gas-phase dissociation FeCp(OH) → FeCp + OH; B2GP-PLYP-D3(BJ)//ωB97X-D3(BJ) (remark: not checked against measurements; a ground state's spin is unsure); bond dissociation energy at 0 K: 4.48 eV
Pb2ZrTiO6 (R3m, #160), phosphorus on the oxygen site (P_O), Wyckoff 9b, neighbors Zr ×1, Ti ×1, Pb ×1, avg. distance 2.19 Å; HSE06 hybrid DFT (remark: an unsure finite-size correction; the host's gap is unsure; not checked against measurements); (5+/3+) charge transition level above the VBM: 2.13 eV; (5+/3+) charge transition level below the CBM: 1.80 eV
elementary step HN(CH3)2* + * → CH3NHCH2* + H* on Ir(111); RPBE//rev-vdW-DF2; activation energy (Ea) relative to the adsorbed reactant state: 0.91 eV; ETS relative to the gas-phase reactant: 0.37 eV
Nb–F bond scission of NbF* to Nb* + F* over the Si termination of NbSi2(10-12); harmonic transition-state theory on optB88-vdW//rev-vdW-DF2 (remark: the same calculation in rev-vdW-DF2 missed its lab check on barriers; the surface itself rearranges; the saddle has no imaginary mode on a rigid slab; an earlier saddle may be higher); log10 of the reverse rate constant in s⁻¹ at 300 °C, per site at unit coverages: 13.1
loss of I⁻ from gaseous SnBrI⁻ to give SnBr; ωB97M-V//ωB97X-D3(BJ) (remark: not checked against measurements); fragmentation energy at 0 K: 1.48 eV
dissociative electron ionisation of isolated Sr(OH) (products: Sr, OH⁺, 2 e⁻); PBE0-D3(BJ)//ωB97X-D3(BJ) (remark: not checked against measurements); 0 K thermochemical threshold energy: 17.03 eV
gaseous Ni(acnac)2, acnac: 4-methylamino-3-penten-2-onato; PBE0-D3(BJ) (remark: a ground state's spin is unsure); electric dipole moment: 2.80 D; E_HOMO: -5.73 eV; calculated HOMO-LUMO energy gap: 4.91 eV; zero-point vibrational correction: 806.8 kJ mol⁻¹; S°(298 K): 618 J/(mol K); calculated harmonic wavenumber of the strongest IR absorption band: 1574 cm^-1
tetragonal (P42/nmc) ZrO2 with Co on 6.25% of the cation sites and compensating vacancies on 3.12% of the O sites, stress-free, one quasi-random Zr30Co2O62 cell; r²SCAN+rVV10; mean qB(Co): 1.38 e; mean qB(Zr): 2.69 e; mean qB(O): -1.35 e
zinc blende GeSi (F-43m, #216), indium on the silicon site (In_Si), ordered structure, -1 charge state, defect concentration 1×10²⁰ cm⁻³, electron-phonon scattering neglected; r²SCAN + T-matrix and Boltzmann transport (remark: this method missed its lab check on dopants that give free carriers; the real, disordered material conducts heat much less well); mean defect-induced phonon scattering rate at 0.5 THz: 0.020 ns⁻¹; mean defect-induced phonon scattering rate at 1 THz: 0.46 ns⁻¹; mean defect-induced phonon scattering rate at 1.5 THz: 6.0 ns⁻¹; mean defect-induced phonon scattering rate at 2 THz: 200 ns⁻¹; mean defect-induced phonon scattering rate at 3 THz: 73 ns⁻¹; mean defect-induced phonon scattering rate at 4 THz: 55 ns⁻¹
amorphous Si2N2O, reaction Si-N + NH3 → Si-NH2 + H-N of one molecule with one Si-N bond, at one 1.76 Å bond picked for a low transition state, with the attacked Si bonded to 2 O and 2 N, and the leaving N to 3 Si at angles of 116° and 130° to the bond; r²SCAN+rVV10 (remark: a learned potential made the glass); ΔZPE of the pre-reaction complex (vs. free molecule + bare glass): 0.19 eV; ZPE correction to the reaction energy (from the gas-phase molecule and pristine glass): 0.13 eV
wurtzite AlN (P63mc), Ir on Al's site, in its lowest form at each charge; DD-r²SCAN (remark: not checked against measurements); lowest of the three principal elastic dipole components, charge +1, Fermi level pinned to the VBM (positive = lattice dilation): 2.6 eV; intermediate principal component of the defect elastic dipole in charge state +1, Fermi energy at the valence-band maximum, positive for a defect that expands the host: 5.5 eV; largest elastic dipole eigenvalue at charge +1, Fermi energy at the valence-band maximum (positive if the lattice expands): 9.3 eV
bare Mo(110), reaction SiH3(NiPr2) → SiH2(NiPr2)* + H* (SiH3(NiPr2) = (diisopropylamino)silane) at a full inhibitor layer of aniline (bound by aniline → C6H6N* + ½ H2; 2.6 per nm²), 1.54 nm² cell, gas at 10 Pa; transition-state theory on r²SCAN+rVV10 (remark: not checked against measurements; a product has no bond to the surface, and might desorb; other bonds change too; with estimated vibrations); log10 of the net rate per site in s⁻¹ at 150 °C, ignoring competing reactions: -12.3; log10 of the net rate per site in s⁻¹ at 250 °C, ignoring competing reactions: -10.3; log10 of the net rate per site in s⁻¹ at 350 °C, ignoring competing reactions: -8.9
otherwise H-covered 4H-SiC(0001) with bilayer steps, reaction SiH2(g) + CH3* → CH2(SiH3)* (insertion in a surface bond) at a surface C atom at a step's edge, a neighbouring C bears H, 2.62 nm² cell; r²SCAN+rVV10; d(Si–C) at the TS (bond formed): 2.38 angstrom; d(Si–H) at the TS (bond formed): 1.51 angstrom; R(C-H) in the transition-state geometry, bond broken: 1.65 angstrom; lower bound on the imaginary frequency of the transition state: 1040 cm^-1
amorphous SiO2 with 4.1 OH per nm², reaction O-[C6H12BO2]* + MoO2Cl2 → O-MoOCl2(O[C6H12BO2])* at a full inhibitor layer of pinacolborane (bound by HBpin + H* → BC6H12O2* + H2; 2.8 per nm²), less one molecule per cell,, 1.45 nm² cell, gas at 10 Pa; transition-state theory on rev-vdW-DF2//r²SCAN+rVV10 (remark: not checked against measurements; one patch of a glass that a learned potential made; the product can fall back, so it assumes a further step that takes 1 s; the slab has a lower form; with estimated vibrations); log10 of the net rate per site in s⁻¹ at 250 °C, ignoring competing reactions: -13.4; log10 of the net rate per site in s⁻¹ at 400 °C, ignoring competing reactions: -13.5; log10 of the net rate per site in s⁻¹ at 550 °C, ignoring competing reactions: -13.6
Re(0001) with 1.0 Br/nm² on the terrace, etch step *Re + *Br → ReBr(g) (the Re is an adatom, and takes Br from the terrace), 1.05 nm² surface cell; transition-state theory on r²SCAN+rVV10 (remark: not checked against measurements; the products lie above the transition state); log10(k/s⁻¹) for barrier crossing at 25 °C: 4.0; log10(k/s⁻¹) for barrier crossing at 250 °C: 7.7; log10(k/s⁻¹) for barrier crossing at 600 °C: 9.7
the reaction CH3CH2CH* → CH3CH2C* + H* on Ni-terminated δ-Ni2Si(100) (axes b < a < c); r²SCAN+rVV10//rev-vdW-DF2 (remark: the same calculation in rev-vdW-DF2 missed its lab check); activation energy (Ea) relative to the adsorbed reactant state: 0.64 eV